Formula & Theory & Remark & Gate dielectric density [g/cm^3] & Insulator's high-frequency relative permittivity ε$_∞$ \\
\hline
a-Y$_{0.6}$Ho$_{0.4}$O$_{1.5}$ gate dielectric on 4H-SiC & DFT (r2SCAN) & a learned potential made the glass & 6.425 & 3.815 \\
a-Si$_{0.6}$Ti$_{0.4}$O$_2$ gate dielectric on AlGaAs$_2$ & DFT (r2SCAN) & a learned potential made the glass; this method failed its lab check & 2.410 & 2.713 \\
amorphous Al0.5Sm0.5O1.09N0.27 on Si & DFT (r2SCAN) & a learned potential made the glass; this method failed its lab check & 5.461 & 3.770 \\
a-Si$_{0.8}$La$_{0.2}$O$_{1.9}$ gate dielectric on Ge & DFT (r2SCAN) & a learned potential made the glass; this method failed its lab check & 3.149 & 2.517 \\
a-Mg$_{0.9}$Ba$_{0.1}$O gate dielectric on 1L MoS$_2$ & DFT (r2SCAN) & a learned potential made the glass; this method failed its lab check & 3.277 & 2.988 \\
a-La$_{0.7}$Sr$_{0.3}$O$_{1.35}$ gate dielectric on GaN & DFT (r2SCAN) & a learned potential made the glass & 5.255 & 3.734 \\
a-Zr$_{0.8}$La$_{0.2}$O$_{1.38}$N$_{0.35}$ gate dielectric on GaN & DFT (r2SCAN) & a learned potential made the glass & 5.497 & 5.028 \\
amorphous Hf0.9Sr0.1O1.9 on monolayer MoS2 & DFT (r2SCAN) & a learned potential made the glass; this method failed its lab check & 8.561 & 3.993 \\
a-Ti$_{0.6}$Al$_{0.4}$O$_{1.31}$N$_{0.33}$ gate dielectric on 1L MoS$_2$ & DFT (r2SCAN) & a learned potential made the glass; this method failed its lab check & 3.431 & 4.802 \\
a-Ta$_{0.7}$Al$_{0.3}$O$_{2.2}$ gate dielectric on Si & DFT (r2SCAN) & a learned potential made the glass; this method failed its lab check & 5.950 & 3.362 \\
a-Hf$_{0.8}$B$_{0.2}$O$_{1.38}$N$_{0.35}$ gate dielectric on GaN & DFT (r2SCAN) & a learned potential made the glass & 8.319 & 4.376 \\
amorphous MgO on In2AsP & DFT (r2SCAN) & a learned potential made the glass; this method failed its lab check & 2.906 & 2.899 \\
a-P$_{0.7}$Si$_{0.3}$O$_{2.01}$N$_{0.22}$ gate dielectric on GaN & DFT (r2SCAN) & a learned potential made the glass & 1.985 & 2.076 \\
amorphous HfSiO4 on Si & DFT (r2SCAN) & a learned potential made the glass; this method failed its lab check & 5.170 & 2.932 \\
a-Ta$_2$Zr$_2$O$_9$ gate dielectric on Ge & DFT (r2SCAN) & a learned potential made the glass; this method failed its lab check & 6.254 & 4.120 \\
a-Si$_{0.8}$Al$_{0.2}$O$_{0.42}$N$_{0.99}$ gate dielectric on GaN & DFT (r2SCAN) & a learned potential made the glass & 2.652 & 3.278 \\